First-principles data

PBEsol ΔSCF on r2SCAN geometries predicts that O on N's site next to Y on Al's site in wurtzite AlN (P63mc) (charge +1, atom: O with 3 Al at 1.89 to 1.92 Å and 1 Y at 2.19 Å, part of the defect) (remark: such values missed their lab check) has a core-level O 1s binding-energy shift (relative to O on N's site at charge +1) of -0.37 eV.
HSE06 ΔSCF on r2SCAN geometries gives an O atom (of a hydroxyl; neighbours Ga at 1.95 Å (which has 5 O), In at 2.21 Å (5 O); H at 0.985 Å; 0.98 Å from the defect) at interstitial H (charge -1; as a hydroxyl; nearest metals Ga at 2.4 Å, Ga at 2.6 Å, In at 2.6 Å, Ga at 2.7 Å and In at 3.0 Å) in indium gallium oxide (amorphous, 1 In per 2 Ga) (remark: a learned potential made the glass; metals trap two of the electrons, and in HSE06 such forms are almost never as stable as charge +1; without the cell's charged background, about 0.2 eV higher per unit of positive charge) a core-level O 1s binding-energy shift (relative to its element's mean in the defect-free film) of 0.65 eV.
HSE06 ΔSCF on r2SCAN geometries predicts that an O atom (neighbours Ga at 1.86 Å (which has 4 O), In at 2.12 Å (6 O), In at 2.14 Å (5 O); 2.58 Å from the defect) at interstitial H (charge -1; as H on metal; nearest metals In at 1.8 Å, In at 1.8 Å, Ga at 3.0 Å, Ga at 3.1 Å and In at 3.3 Å) in indium gallium oxide (amorphous, 2 In per 1 Ga) (remark: not checked against measurements; a learned potential made the glass; usually not the lowest form at this charge; without the cell's charged background, about 0.2 eV higher per unit of positive charge) has a core-level O 1s binding-energy shift (relative to its element's mean in the defect-free film) of -0.71 eV.
r2SCAN ΔSCF on HSE06 geometries predicts that an O atom (bonded to 2 Si at 1.61 to 1.63 Å with an angle of 142°; 3.0 Å from the defect's centre; 1.3 Å into the amorphous SiO2 from the interface) at a Si dangling bond (backed by three O) (charge 0; spin moment 1 μB; 1.2 Å into the amorphous SiO2 from the interface) in a stack of SiO2 on Si(111) (model 2) (remark: atoms' shifts narrowly missed their lab check; one small model of the interface; the mean of any spin-split line) has a core-level O 1s binding-energy shift (relative to the mean line inside the amorphous SiO2 without the defect) of -0.73 eV.
HSE06 ΔSCF on r2SCAN geometries gives an O atom (of a hydroxyl; neighbours Ga at 1.90 Å (which has 4 O), Zn at 2.11 Å (5 O), Zn at 2.14 Å (5 O); H at 1.000 Å; 1.0 Å from the defect) at interstitial H (charge +1; as a hydroxyl; nearest metals Ga at 2.3 Å, Zn at 2.4 Å, Ga at 2.5 Å, Ga at 2.5 Å and Zn at 2.6 Å) in amorphous Ga-Zn oxide (Ga:Zn = 2:1) (remark: a learned potential made the glass; without the cell's charged background, about 0.2 eV higher per unit of positive charge) a core-level O 1s binding-energy shift (relative to its element's mean in the defect-free film) of 0.71 eV.
HSE06 ΔSCF on r2SCAN geometries gives the O atom (of those within 4 Å) whose 1s level changes most at an O vacancy (charge 0) in a-InGaZnO4 model prepared by cooling at 3 K/ps (remark: not checked against measurements; a learned potential made the glass; some sites may ionize in a larger cell; some sites include a lasting rearrangement of the glass) a core-level O 1s binding-energy shift (relative to its element's mean in the defect-free film, mean over 31 sites) of -0.07 eV, a core-level O 1s binding-energy shift (relative to its element's mean in the defect-free film, lowest of 31 sites) of -0.81 eV, a core-level O 1s binding-energy shift (relative to its element's mean in the defect-free film, highest of 31 sites) of 1.01 eV, a scatter (1σ) of the core-level O 1s binding-energy shift (over 31 sites) of 0.46 eV and a core-level O 1s binding-energy shift (relative to its element's mean in the defect-free film, mean over the 5 sites where it's bonded to 1 In and 2 Ga) of 0.09 eV.
HSE06 ΔSCF predicts that an O atom (bonded to 1 H at 0.97 Å and 2 Hf at 2.03 to 2.18 Å; bonded to the added H; 0.1 Å into the monoclinic HfO2 from the interface) at an O vacancy with added 2 H (charge +4; 0.5 Å into the amorphous SiO2 from the interface) in a stack of m-phase HfO2(001) on an amorphous SiO2 layer (remark: atoms' shifts narrowly missed their lab check; one small model of the interface; atoms move off their sites; the passivant doesn't stay bonded at the defect) has a core-level O 1s binding-energy shift (relative to the mean line inside the monoclinic HfO2 without the defect) of 2.97 eV.
r2SCAN ΔSCF on HSE06 geometries gives an O atom (bonded to 2 Si at 1.61 to 1.68 Å with an angle of 135°; 1.6 Å from the defect's centre; 0.1 Å into the Si from the interface) at a Si dangling bond (backed by two Si and one O) (charge +1; 1.0 Å into the Si from the interface) in a stack of HfSiO4 on Si(001) (remark: atoms' shifts narrowly missed their lab check; one small model of the interface) a core-level O 1s binding-energy shift (relative to the same atom without the defect) of 0.60 eV.
HSE06 ΔSCF gives an O atom (bonded to 3 Hf at 2.05 to 2.30 Å; 2.6 Å from the defect's centre; 1.7 Å into the amorphous HfO2 from the interface) at an O vacancy (charge +2; 1.1 Å into the amorphous HfO2 from the interface) in a stack of a-HfO2/a-InGa3Zn2O8 stack (remark: atoms' shifts narrowly missed their lab check; one small model of the interface; includes a wider rearrangement of the stack) a core-level O 1s binding-energy shift (relative to the same atom without the defect) of 0.68 eV.
r2SCAN ΔSCF gives an O atom (neighbours Ga at 1.83 Å (which has 4 O), Zn at 1.91 Å (4 O), Zn at 1.97 Å (4 O); 3.27 Å from the defect) at an O vacancy holding one H (charge +1; as H on metal; the missing O was bonded to 1 In, 1 Ga and 1 Zn; nearest metals Ga at 1.7 Å, In at 2.3 Å, Zn at 2.4 Å, In at 3.3 Å and Zn at 3.3 Å) in amorphous In-Ga-Zn oxide (In:Ga:Zn = 2:1:2) (remark: not checked against measurements; a learned potential made the glass; without the cell's charged background, about 0.2 eV higher per unit of positive charge) a core-level O 1s binding-energy shift (relative to its element's mean in the defect-free film) of -0.09 eV.
r2SCAN ΔSCF on r2SCAN+rVV10 geometries gives an O atom (bonded to S, and to Ru of the surface) of intact adsorbed SO2 on Ru(0001)-(1×1)-H with H in all fcc hollows (areal coverage of 0.99 per square nanometer) (remark: not checked against measurements; a bond of the surface opens) a core-level O 1s binding-energy shift (relative to O bonded to S in gaseous SO2, after adding the adsorbate-free surface's work function) of -4.65 eV, an initial-state part of the O 1s shift (relative to O bonded to S in gaseous SO2, after adding the adsorbate-free surface's work function) of -0.79 eV and a final-state (screening) part of the O 1s shift (relative to O bonded to S in gaseous SO2, after adding the adsorbate-free surface's work function) of -3.86 eV.
HSE06 ΔSCF on r2SCAN+rVV10 geometries predicts that an O atom (bonded to Mo) of intact adsorbed MoO2Cl2 on hydroxylated hexagonal La2O3(0001), with 10.0 OH per nm² (coverage 0.83 per nm²) (remark: its lab check passed, but had no case like this; one of several forms of this termination; the surface is metastable, as it has a lower form; partly dissociated, with a bond stretched by over 18%; the substrate's O line converged slowly; a bond of the surface opens; a little less sure, as it converged slowly) has a core-level O 1s binding-energy shift (relative to the substrate's own line) of 2.36 eV.
HSE06 ΔSCF on r2SCAN geometries gives an O atom (neighbours Ga at 1.93 Å (which has 4 O), In at 2.22 Å (6 O), Zn at 2.22 Å (4 O), In at 2.34 Å (6 O); 3.91 Å from the defect) at an O vacancy (charge +2; the missing O was bonded to 1 In and 2 Ga; nearest metals In at 1.9 Å, Ga at 2.5 Å, Ga at 2.6 Å, Ga at 3.0 Å and Ga at 3.3 Å) in amorphous 2:3:1 indium-gallium-zinc oxide (remark: not checked against measurements; a learned potential made the glass; without the cell's charged background, about 0.2 eV higher per unit of positive charge) a core-level O 1s binding-energy shift (relative to its element's mean in the defect-free film) of 0.17 eV.
LAK ΔSCF on r2SCAN geometries gives an O atom (of a hydroxyl; neighbours In at 2.13 Å (which has 6 O), In at 2.29 Å (5 O), In at 2.36 Å (6 O); H at 0.968 Å; 0.97 Å from the defect) at interstitial H (charge +1; as a hydroxyl; nearest metals In at 2.5 Å, In at 2.6 Å, In at 2.7 Å, In at 2.8 Å and In at 3.2 Å) in indium zinc oxide (amorphous, 5 In per 1 Zn) (remark: a learned potential made the glass; without the cell's charged background, about 0.2 eV higher per unit of positive charge) a core-level O 1s binding-energy shift (relative to its element's mean in the defect-free film) of 1.69 eV.
r2SCAN ΔSCF gives an O atom (of a hydroxyl; neighbours Ga at 1.89 Å (which has 4 O), Ga at 1.90 Å (4 O); H at 0.991 Å; 0.99 Å from the defect) at interstitial H (charge +1; as a hydroxyl; nearest metals Ga at 2.4 Å, Ga at 2.5 Å, Ga at 2.7 Å, Ga at 3.1 Å and Ga at 3.4 Å) in gallium zinc oxide (amorphous, 5 Ga per 1 Zn) (remark: a learned potential made the glass; includes a lasting rearrangement of the glass; without the cell's charged background, about 0.2 eV higher per unit of positive charge) a core-level O 1s binding-energy shift (relative to its element's mean in the defect-free film) of 1.87 eV.
LAK ΔSCF on r2SCAN geometries predicts that an O atom (neighbours Ga at 1.87 Å (which has 4 O), Ga at 1.90 Å (5 O), Ga at 1.96 Å (4 O); 2.37 Å from the defect) at interstitial H (charge -1; as H on metal; nearest metals Ga at 1.7 Å, Ga at 1.9 Å, Ga at 2.8 Å, Ga at 3.2 Å and Ga at 3.3 Å) in amorphous Ga2O3 (remark: not checked against measurements; a learned potential made the glass; usually not the lowest form at this charge; without the cell's charged background, about 0.2 eV higher per unit of positive charge) has a core-level O 1s binding-energy shift (relative to its element's mean in the defect-free film) of -0.94 eV.
LAK ΔSCF on r2SCAN geometries predicts that an O atom (neighbours Ga at 1.89 Å (which has 4 O), Ga at 1.89 Å (4 O), Zn at 2.09 Å (5 O), Zn at 2.16 Å (4 O)) in gallium zinc oxide (amorphous, 1 Ga per 1 Zn) (non-defective cell, melt-quench realization 5) (remark: not checked against measurements; a learned potential made the glass) has a core-level O 1s binding-energy shift (relative to its element's mean in the defect-free film) of 0.45 eV.
HSE06 ΔSCF on r2SCAN geometries gives the complex formed by a Ca substitutional on Hf and a Ta substitutional on Hf in m-HfO2 (charge -1, atom: O with 1 Ta at 1.96 Å, 1 Hf at 2.01 Å and 1 Ca at 2.21 Å, 2.0 Å from the defect) (remark: such values missed their lab check) a core-level O 1s binding-energy shift (relative to the same site in the perfect crystal) of -0.28 eV and a core-level O 1s binding-energy shift (relative to the mean over O's sites in the perfect crystal) of -0.54 eV.
HSE06 ΔSCF gives an O atom (bonded to 4 Al at 1.89 to 2.13 Å; 2.6 Å from the defect's centre; 1.9 Å into the amorphous Al2O3 from the interface) at an O vacancy (charge 0; 1.9 Å into the amorphous Al2O3 from the interface) in a stack of a-Al2O3/a-InGa3Zn2O8 stack (remark: atoms' shifts narrowly missed their lab check; one small model of the interface) a core-level O 1s binding-energy shift (relative to the mean line inside the amorphous Al2O3 without the defect) of 0.48 eV.
r2SCAN ΔSCF gives the complex formed by a Cl substitutional on O and a Ta substitutional on Zr in monoclinic ZrO2 (P21/c) (charge -2, on the O site with 3 Zr at 2.05 to 2.16 Å, atom: O with 3 Zr at 2.04 to 2.34 Å and 1 Ta at 2.18 Å, 2.2 Å from the defect) (remark: such values missed their lab check) a core-level O 1s binding-energy shift (relative to the same site in the perfect crystal) of -0.70 eV, a core-level O 1s binding-energy shift (relative to the mean over O's sites in the perfect crystal) of -0.48 eV, an initial-state part of the O 1s shift (relative to the same site in the perfect crystal) of -0.46 eV and a final-state (screening) part of the O 1s shift (relative to the same site in the perfect crystal) of -0.24 eV.
HSE06 ΔSCF gives an O atom (bonded to 3 Al at 1.78 to 2.01 Å and 1 Hf at 2.66 Å; 2.4 Å from the defect's centre; 1.5 Å into the amorphous Al2O3 from the interface) at an O vacancy (charge 0; 0.3 Å into the amorphous Al2O3 from the interface) in a stack of amorphous HfO2 on amorphous Al2O3 (remark: atoms' shifts narrowly missed their lab check; one small model of the interface) a core-level O 1s binding-energy shift (relative to the mean line inside the amorphous Al2O3 without the defect) of 0.26 eV.
HSE06 ΔSCF on r2SCAN geometries gives an O atom (neighbours Zn at 2.07 Å (which has 4 O), In at 2.14 Å (6 O), In at 2.18 Å (5 O), In at 2.25 Å (5 O)) in indium zinc oxide (amorphous, 2 In per 1 Zn) (non-defective cell, melt-quench realization 3) (remark: not checked against measurements; a learned potential made the glass) a core-level O 1s binding-energy shift (relative to its element's mean in the defect-free film) of 0.38 eV.
PBEsol ΔSCF on r2SCAN geometries gives the complex formed by a Mg substitutional on Ti and a vacant O site in rutile TiO2 (P42/mnm) (charge 0, atom: O with 2 Ti at 1.85 to 1.87 Å and 1 Mg at 1.94 Å, 1.9 Å from the defect) (remark: such values missed their lab check) a core-level O 1s binding-energy shift (relative to the perfect crystal) of -0.11 eV.
r2SCAN ΔSCF on r2SCAN+rVV10 geometries predicts that an O atom (in HO2; bonded to H and O, and to Zn of the surface; donating an H bond to O) of the adsorbed product of the step OH* + H2O2 → OOH* + H2O on hydroxylated wurtzite ZnO(0001), with 5.6 bridging OH per nm² (coverage 0.92 per nm²) (remark: not checked against measurements; the slab has an unscreened polarization field; the product may have lower forms; less sure, as electrons probably drifted into a level that the hole pulls down) has a core-level O 1s binding-energy shift (relative to O bonded to H and O in gaseous H2O2) of -5.21 eV and a final-state (screening) part of the O 1s shift (relative to O bonded to H and O in gaseous H2O2) of -3.11 eV.